LAK on r2SCAN geometries gives an O atom (bonded to 1 In, 1 Ga and 1 Zn; 3.53 Å from the defect) at an O vacancy holding one H (charge -1; as H on metal; the missing O was bonded to 2 In and 1 Ga; nearest metals Ga at 1.8 Å, In at 2.2 Å, In at 2.2 Å, Ga at 3.4 Å and In at 3.5 Å) in amorphous In-Ga-Zn-O (In:Ga:Zn = 2:3:1) (remark: such values missed their lab check; a learned potential made the glass; it may ionize in a larger cell; metals trap two of the electrons, and in HSE06 such forms are almost never as stable as charge +1; includes a lasting rearrangement of the glass; the sign means little, as η is near 1) a ¹⁷O quadrupole coupling C_Q (eQV_zz/h) of 3.70 MHz. ωB97M-V/C-PCM//B3LYP-D4 with no outer waters gives the reaction [Au(H2O)4]³⁺ + Cl⁻ ⇌ [AuCl(H2O)3]²⁺ + H2O in aqueous solution (remark: the same calculation in ωB97M-V/SMD missed its lab check) a log10 K_assoc at T = 25 °C of 34.9. RPBE//r2SCAN+rVV10 predicts that the reaction SiH2CH3* → SiH* + CH4(g) (elimination from an adsorbed fragment; the group's CH3 leaves with one of its own H atoms) at the two atoms of one dimer (Ge-SiH2CH3 and Ge-H) on otherwise H-saturated Si(001)(2×1) (2.36 nm² cell) (remark: not checked against measurements) has an activation barrier of 2.69 eV and a reverse barrier from the adsorbed products of 1.13 eV. r2SCAN+rVV10 gives BuNH2 adsorbed on amorphous Si2N2O with 1.7 NH2, 3.4 OH and 3.4 NH per nm² (coverage 0.85 per nm², intact) (remark: one small patch, and a learned potential made the glass; the surface is metastable, as it has a lower form) a slab deformation energy of 0.51 eV, an E(adsorbate in adsorbed geometry) − E(relaxed free adsorbate) of 0.03 eV, an interaction energy (E_int) of the distorted fragments, adsorbate and surface of -1.52 eV and a nonlocal vdW term of the adsorption energy of -0.30 eV. PBEsol predicts that wurtzite AlN with Mg on 8.33% of the cation sites and Ti on 8.33% of the cation sites ((0001) film at +3% biaxial strain, one quasi-random Al40Mg4Ti4N48 cell, single domain) (remark: not checked against measurements) has an elastic stiffness constant C11 of 301 GPa, an elastic stiffness constant C12 of 106 GPa, an elastic stiffness constant C13 of 113 GPa, an elastic stiffness constant C33 of 191 GPa and an elastic stiffness constant C44 of 116 GPa. r2SCAN gives an H atom (neighbours Zn at 1.57 Å (which has 2 O), In at 2.08 Å (4 O); nearest O at 2.75 and 2.81 Å) at an O vacancy holding one H (charge 0; as H on metal; the missing O was bonded to 1 In and 2 Zn; nearest metals Zn at 1.8 Å, In at 1.9 Å, Zn at 2.1 Å, Zn at 2.5 Å and Zn at 3.2 Å) in InGaZnO4 in a low-density amorphous state at 5.24 g/cm³ (remark: a learned potential made the glass; this form is never the stable one in HSE06) a s-orbital spin population in the atom's PAW sphere of 0.001 electrons. transition-state theory on r2SCAN+rVV10 gives bis(ethylcyclopentadienyl)ruthenium adsorbed on a full inhibitor layer of 2,2,6,6-tetramethyl-3,5-heptanedione (enol) (bound by Hthd + NH2* → C11H19O2* + NH3; 1.7 per nm²) on amorphous Si3N4 film surface with NH2 and NH site densities of 4.3 and 4.3 nm⁻², respectively (1.16 nm² cell) (remark: not checked against measurements; one patch of a glass that a learned potential made; the slab has a lower form; with estimated vibrations) an Arrhenius activation energy of molecular desorption at 250 °C of 0.67 eV, a log10 of the prefactor of molecular desorption in s⁻¹ at 250 °C of 18.2, a log10(k_des/s⁻¹) for molecular desorption at 150 °C of 10.2, a log10(k_des/s⁻¹) for molecular desorption at 250 °C of 11.8 and a log10(k_des/s⁻¹) for molecular desorption at 350 °C of 12.8. PBEsol gives 211 MAX phase AlNb2C (remark: not checked against measurements) an areal ballistic conductance for transport normal to the (0001) plane of 0.286 ×10¹⁵ S/m², an areal ballistic conductance for transport normal to the (10-10) plane of 0.665 ×10¹⁵ S/m², an areal ballistic conductance for transport normal to the (11-20) plane of 0.668 ×10¹⁵ S/m², an areal ballistic conductance for transport normal to the (10-11) plane of 0.657 ×10¹⁵ S/m² and a mean ballistic G/A, averaged over all planes of 0.567 ×10¹⁵ S/m².